{"formula": "P4/nmm ThOSe(001) on P4mm BaTiO3(100)", "xc": "r²SCAN+rVV10 with HSE06 band edges", "valence band offset E_v(ThOSe) − E_v(BaTiO3) [eV]": 0.267, "conduction band offset E_c(ThOSe) − E_c(BaTiO3) [eV]": -1.71}
{"formula": "tetragonal potassium azide (001) covered by h-YInO3(10-10)", "xc": "r²SCAN+rVV10 with HSE06 band edges", "valence band offset E_v(YInO3) − E_v(KN3) [eV]": -0.480, "conduction band offset E_c(YInO3) − E_c(KN3) [eV]": -2.43}
{"formula": "Fm-3m Mg2Sn(111) on Pnma SrHfO3(010)", "xc": "r²SCAN+rVV10 with HSE06 band edges", "valence band offset E_v(Mg2Sn) − E_v(SrHfO3) [eV]": 4.93, "conduction band offset E_c(Mg2Sn) − E_c(SrHfO3) [eV]": -0.771}
{"formula": "rhombohedral sodium azide (01-12) covered by cubic lanthanum nitride (100)", "xc": "r²SCAN+rVV10 with HSE06 band edges", "valence band offset E_v(LaN) − E_v(NaN3) [eV]": 2.88, "conduction band offset E_c(LaN) − E_c(NaN3) [eV]": -1.72}
{"formula": "P63/mmc MoS2(0001) on R-3m Al4C3(0001)", "xc": "r²SCAN+rVV10 with HSE06 band edges", "valence band offset E_v(MoS2) − E_v(Al4C3) [eV]": -0.255, "conduction band offset E_c(MoS2) − E_c(Al4C3) [eV]": -0.952}
{"formula": "rhombohedral BiAlO3(11-20) covered by cubic gallium phosphide (110)", "xc": "r²SCAN+rVV10 with HSE06 band edges", "valence band offset E_v(GaP) − E_v(BiAlO3) [eV]": 2.21, "conduction band offset E_c(GaP) − E_c(BiAlO3) [eV]": 0.745}
{"formula": "cubic zinc selenide (110) covered by rhombohedral RbLaO2(10-14)", "xc": "r²SCAN+rVV10 with HSE06 band edges", "valence band offset E_v(RbLaO2) − E_v(ZnSe) [eV]": -0.186, "conduction band offset E_c(RbLaO2) − E_c(ZnSe) [eV]": 2.22}
{"formula": "R-3c Ga2O3(0001) on Pna21 LiB3O5(210)", "xc": "r²SCAN+rVV10 with HSE06 band edges", "valence band offset E_v(Ga2O3) − E_v(LiB3O5) [eV]": 1.00, "conduction band offset E_c(Ga2O3) − E_c(LiB3O5) [eV]": -2.78}
{"formula": "P-3m1 La2O3(0001) on R-3m GaGeTe(0001)", "xc": "r²SCAN+rVV10 with HSE06 band edges", "valence band offset E_v(La2O3) − E_v(GaGeTe) [eV]": -1.22, "conduction band offset E_c(La2O3) − E_c(GaGeTe) [eV]": 3.25}
{"formula": "P4mm PbTiO3(100) on Fd-3m Si(111), fit 3", "xc": "r²SCAN+rVV10 with HSE06 band edges", "valence band offset E_v(PbTiO3) − E_v(Si) [eV]": -1.85, "conduction band offset E_c(PbTiO3) − E_c(Si) [eV]": -0.106}
{"formula": "cubic carbon(110) covered by monoclinic gallium(III) selenide (010)", "xc": "r²SCAN+rVV10 with HSE06 band edges", "valence band offset E_v(Ga2Se3) − E_v(C) [eV]": 0.568, "conduction band offset E_c(Ga2Se3) − E_c(C) [eV]": -2.68}
{"formula": "Fm-3m KBr(100) on F-43m ErAuSn(110), fit 3", "xc": "r²SCAN+rVV10 with HSE06 band edges", "remark": "4f levels left out", "valence band offset E_v(KBr) − E_v(ErAuSn) [eV]": -4.08, "conduction band offset E_c(KBr) − E_c(ErAuSn) [eV]": 1.41}
{"formula": "orthorhombic silicon disulfide (010) covered by cubic iridium triphosphide (100)", "xc": "r²SCAN+rVV10 with HSE06 band edges", "valence band offset E_v(IrP3) − E_v(SiS2) [eV]": 1.97, "conduction band offset E_c(IrP3) − E_c(SiS2) [eV]": -1.21}
{"formula": "Imma Ca3GeO(110) on P63/mmc WSe2(0001)", "xc": "r²SCAN+rVV10 with HSE06 band edges", "valence band offset E_v(Ca3GeO) − E_v(WSe2) [eV]": 1.29, "conduction band offset E_c(Ca3GeO) − E_c(WSe2) [eV]": 0.482}
{"formula": "cubic silicon(100) covered by palmierite-type barium orthovanadate (01-12), coincidence cell 2", "xc": "r²SCAN+rVV10 with HSE06 band edges", "valence band offset E_v(Ba3V2O8) − E_v(Si) [eV]": -3.59, "conduction band offset E_c(Ba3V2O8) − E_c(Si) [eV]": 0.639}
{"formula": "tetragonal AlGaAs2(100) [zincblende (110)] covered by cubic potassium oxide (111)", "xc": "r²SCAN+rVV10 with HSE06 band edges", "valence band offset E_v(K2O) − E_v(AlGaAs2) [eV]": 0.586, "conduction band offset E_c(K2O) − E_c(AlGaAs2) [eV]": 2.05}
{"formula": "cubic indium phosphide (100) covered by zircon-type calcium chromate (101)", "xc": "r²SCAN+rVV10 with HSE06 band edges", "valence band offset E_v(CaCrO4) − E_v(InP) [eV]": -3.06, "conduction band offset E_c(CaCrO4) − E_c(InP) [eV]": -0.884}
{"formula": "Pnma GeSe(100) on Fm-3m MgO(100)", "xc": "r²SCAN+rVV10 with HSE06 band edges", "valence band offset E_v(GeSe) − E_v(MgO) [eV]": 1.33, "conduction band offset E_c(GeSe) − E_c(MgO) [eV]": -4.03}
{"formula": "Pnma Ca2Si(100) on Fd-3m Si(111)", "xc": "r²SCAN+rVV10 with HSE06 band edges", "valence band offset E_v(Ca2Si) − E_v(Si) [eV]": 0.432, "conduction band offset E_c(Ca2Si) − E_c(Si) [eV]": -0.00708}
{"formula": "tetragonal digallium pentatelluride (101) covered by rhombohedral calcium cyanamide (11-20)", "xc": "r²SCAN+rVV10 with HSE06 band edges", "valence band offset E_v(CaCN2) − E_v(Ga2Te5) [eV]": -1.05, "conduction band offset E_c(CaCN2) − E_c(Ga2Te5) [eV]": 2.31}
{"formula": "tetragonal tin monoxide (001) covered by cubic barium stannate (100)", "xc": "r²SCAN+rVV10 with HSE06 band edges", "valence band offset E_v(BaSnO3) − E_v(SnO) [eV]": -2.65, "conduction band offset E_c(BaSnO3) − E_c(SnO) [eV]": -0.312}
{"formula": "cubic germanium(100) covered by cubic cesium bromide (100)", "xc": "r²SCAN+rVV10 with HSE06 band edges", "valence band offset E_v(CsBr) − E_v(Ge) [eV]": -3.55, "conduction band offset E_c(CsBr) − E_c(Ge) [eV]": 1.35}
{"formula": "cubic strontium fluoride (111) covered by hexagonal SrIn2P2(0001), coincidence cell 3", "xc": "r²SCAN+rVV10 with HSE06 band edges", "valence band offset E_v(SrIn2P2) − E_v(SrF2) [eV]": 6.15, "conduction band offset E_c(SrIn2P2) − E_c(SrF2) [eV]": -1.92}
{"formula": "cubic SiC2N4(111) covered by trigonal gallium arsenate (0001)", "xc": "r²SCAN+rVV10 with HSE06 band edges", "valence band offset E_v(GaAsO4) − E_v(SiC2N4) [eV]": -1.16, "conduction band offset E_c(GaAsO4) − E_c(SiC2N4) [eV]": -1.42}
{"formula": "tetragonal cadmium tin arsenide (101) covered by tetragonal Ba2ZnN2(110)", "xc": "r²SCAN+rVV10 with HSE06 band edges", "valence band offset E_v(Ba2ZnN2) − E_v(CdSnAs2) [eV]": -0.900, "conduction band offset E_c(Ba2ZnN2) − E_c(CdSnAs2) [eV]": 0.0924}
{"formula": "cubic perovskite rubidium calcium fluoride (110) covered by tetragonal zinc tin phosphide (110)", "xc": "r²SCAN+rVV10 with HSE06 band edges", "valence band offset E_v(ZnSnP2) − E_v(RbCaF3) [eV]": 5.24, "conduction band offset E_c(ZnSnP2) − E_c(RbCaF3) [eV]": -1.76}
{"formula": "cubic germanium telluride (110) covered by cubic zinc gallate (110), coincidence cell 2", "xc": "r²SCAN+rVV10 with HSE06 band edges", "valence band offset E_v(ZnGa2O4) − E_v(GeTe) [eV]": -3.94, "conduction band offset E_c(ZnGa2O4) − E_c(GeTe) [eV]": 0.196}
{"formula": "orthorhombic lanthanum yttrium oxide (100) covered by tetragonal Ba2ZrO4(001)", "xc": "r²SCAN+rVV10 with HSE06 band edges", "valence band offset E_v(Ba2ZrO4) − E_v(LaYO3) [eV]": 0.373, "conduction band offset E_c(Ba2ZrO4) − E_c(LaYO3) [eV]": -1.37}
{"formula": "hexagonal zinc oxide (10-10) covered by rhombohedral RbSmSe2(10-11)", "xc": "r²SCAN+rVV10 with HSE06 band edges", "remark": "4f levels left out", "valence band offset E_v(RbSmSe2) − E_v(ZnO) [eV]": 1.20, "conduction band offset E_c(RbSmSe2) − E_c(ZnO) [eV]": 1.19}
{"formula": "tetragonal AlInP2(112) [zincblende (110)] covered by B3 beryllium telluride (110)", "xc": "r²SCAN+rVV10 with HSE06 band edges", "valence band offset E_v(BeTe) − E_v(AlInP2) [eV]": 0.418, "conduction band offset E_c(BeTe) − E_c(AlInP2) [eV]": 0.614}
{"formula": "cubic silicon(100) covered by monoclinic copper germanium selenide (010), coincidence cell 2", "xc": "r²SCAN+rVV10 with HSE06 band edges", "valence band offset E_v(Cu2GeSe3) − E_v(Si) [eV]": 0.160, "conduction band offset E_c(Cu2GeSe3) − E_c(Si) [eV]": -0.473}
{"formula": "cubic calcium fluoride (111) covered by trigonal palladium thiophosphate (0001)", "xc": "r²SCAN+rVV10 with HSE06 band edges", "valence band offset E_v(Pd3P2S8) − E_v(CaF2) [eV]": 2.66, "conduction band offset E_c(Pd3P2S8) − E_c(CaF2) [eV]": -4.31}